DFT results

At the PBE level, cubic perovskite potassium magnesium hydride (-2.25% strain along the [111] axis, no transverse cell relaxation) shows a mean electron mass of 0.36 electron masses.